Cd3Te2Se (space group Cc)
functional: r2SCAN+rVV10
bulk elastic modulus: 46 GPa

Ga2SiS (space group I-42d)
functional: r2SCAN+rVV10
bulk elastic modulus: 71 GPa

Ca3AlAs3 (space group Pnma)
functional: DFT (r2SCAN)
bulk elastic modulus: 50 GPa

MnCoAl2 (space group I4/mmm)
functional: DFT (r2SCAN)
bulk elastic modulus: 140 GPa

LuAsP4 (space group P2_1/m)
functional: r2SCAN+rVV10
bulk elastic modulus: 74 GPa

Sc3Co2Si3 (space group Cmcm)
functional: DFT (r2SCAN)
bulk elastic modulus: 126 GPa

KTi12Se16 (space group P-1)
functional: DFT (r2SCAN)
bulk elastic modulus: 53 GPa

HoTa7O19 (space group P-6c2)
functional: DFT (r2SCAN)
bulk elastic modulus: 202 GPa

TaPt2 (space group Cmcm)
functional: DFT (r2SCAN)
bulk elastic modulus: 265 GPa

LaMg2Cu2 (space group C2/m)
functional: DFT (r2SCAN)
bulk elastic modulus: 56 GPa

Mn6FeZnN2 (space group P4/mmm)
functional: DFT (r2SCAN)
bulk elastic modulus: 137 GPa

Bi2VO5 (space group C2/c)
functional: r2SCAN+U
bulk elastic modulus: 58 GPa